Computed values

With PET-OMat-S (machine-learned potential), we obtain for WSiC2 in P63mc, #186 (ε_biax = +3% in the (0001) plane, all other strains zero) a minimum optical phonon frequency ω_min at the Γ point (imaginary modes negative) of 59.84 cm⁻¹.

With rev-vdW-DF2, we obtain for 2H-WSSe in P63mc, #186 (+1% (0001) biaxial strain) a minimum optical phonon frequency ω_min at the Γ point (imaginary modes negative) of 24.06 cm⁻¹.

With PBEsol, we obtain for CdAg2 in I4/mmm, #139 (-0.75% (001) biaxial strain) a minimum optical phonon frequency ω_min at the Γ point (imaginary modes negative) of 128.4 cm⁻¹.

With PET-OMat-S (machine-learned potential), we obtain for Cu5MgS6 in Cm, #8 a minimum optical phonon frequency ω_min at the Γ point (imaginary modes negative) of 61.56 cm⁻¹.

Calculations on Sb2Se2Te in R-3m (-1% biaxial strain in the (0001) plane) with PBE+D3(BJ) yield a minimum optical phonon frequency ω_min at the Γ point (imaginary modes negative) of 58.35 cm⁻¹.

Calculations on AlInN2 in P-6m2, #187 with r²SCAN yield a minimum optical phonon frequency ω_min at the Γ point (imaginary modes negative) of -341.8 cm⁻¹.

Calculations on LaH2F in P6/mmm, #191 with r²SCAN yield a minimum optical phonon frequency ω_min at the Γ point (imaginary modes negative) of 60.95 cm⁻¹ and a direction-averaged optical dielectric constant of 3.563.

Calculations on Ga2In3N3As2 in Imm2, #44 with PET-OMAD-S (machine-learned potential) yield a minimum optical phonon frequency ω_min at the Γ point (imaginary modes negative) of 12.78 cm⁻¹.